GGA-PBEsol gives Ge-site vanadium in monoclinic GeSi<sub>2</sub>N<sub>4</sub> [P2<sub>1</sub>/m] (substituted fraction x = 1/4) (remark: doubtful) a net μ<sub>spin</sub> per cell of 0.999 Bohr magnetons and a largest atomic spin magnetic moment of 0.912 Bohr magnetons.
PBE+D3(BJ) gives Bi substituting for Se in Mg4SSeTe2 [Pm] (1 in 4) (remark: doubtful) a net μ<sub>spin</sub> per cell of 0.333 Bohr magnetons and a largest atomic spin magnetic moment of 0.173 Bohr magnetons.
GGA-PBE gives a neutral Al vacancy in Ga3AlP4 [P-4m2] (32-atom cell) (remark: doubtful) a net μ<sub>spin</sub> per cell of 0.184 Bohr magnetons and a largest atomic spin magnetic moment of 0.019 Bohr magnetons.
GGA-PBEsol predicts that Bi-site Pb in α-BiFeO<sub>3</sub> (substituted fraction x = 1/6) has a net μ<sub>spin</sub> per cell of 1.003 Bohr magnetons and a largest atomic spin magnetic moment of 3.591 Bohr magnetons.
r2SCAN meta-GGA gives a neutral S-on-Mo antisite (next to 6 Se) in MoSSe [P-6m2] (24-atom cell) (remark: doubtful: the moment doesn't fit the electron count, so bands are partly filled on this k-mesh) a net μ<sub>spin</sub> per cell of 0.625 Bohr magnetons and a largest atomic spin magnetic moment of 0.321 Bohr magnetons.
GGA-PBEsol predicts that N substituting for O (site 2 of 2) in ScAl3O6 [R3] (16.7% N) has a net μ<sub>spin</sub> per cell of 1 Bohr magnetons and a largest atomic spin magnetic moment of 0.498 Bohr magnetons.
PBE+D3(BJ) gives a neutral vacancy on the Ga sublattice (next to 1 Ga and 3 S) in hexagonal ordered GaSe<sub>0.5</sub>S<sub>0.5</sub> [P-6m2] (periodic cell with 32 atoms) (remark: doubtful) a net μ<sub>spin</sub> per cell of 0.165 Bohr magnetons and a largest atomic spin magnetic moment of 0.015 Bohr magnetons.
DFT-LDA gives a neutral vacancy on the F sublattice in rhombohedral RbSbF<sub>6</sub> [R-3] (periodic cell with 24 atoms) a net μ<sub>spin</sub> per cell of 1 Bohr magnetons and a largest atomic spin magnetic moment of 0.397 Bohr magnetons.
r2SCAN meta-GGA gives a neutral In-on-As antisite (site 2 of 2) in monoclinic In<sub>5</sub>NP<sub>2</sub>As<sub>2</sub> [Cm] (periodic cell with 30 atoms) (remark: doubtful) a net μ<sub>spin</sub> per cell of 0.444 Bohr magnetons and a largest atomic spin magnetic moment of 0.043 Bohr magnetons.
GGA-PBEsol predicts that a neutral vacancy on the N sublattice (next to 1 B) in trigonal AlBN<sub>2</sub> [P3m1] (periodic cell with 36 atoms) has a net μ<sub>spin</sub> per cell of 1 Bohr magnetons and a largest atomic spin magnetic moment of 0.163 Bohr magnetons.
revTPSS predicts that W-site Nb in triclinic potassium tungsten oxide (K<sub>2</sub>WO<sub>4</sub>) [P-1] (substituted fraction x = 1/4) has a net μ<sub>spin</sub> per cell of 1 Bohr magnetons and a largest atomic spin magnetic moment of 0.568 Bohr magnetons.
GGA-PBEsol gives neutral interstitial Cs in alpha-CsCl (periodic cell with 32 atoms) a net μ<sub>spin</sub> per cell of 1 Bohr magnetons and a largest atomic spin magnetic moment of 0.076 Bohr magnetons.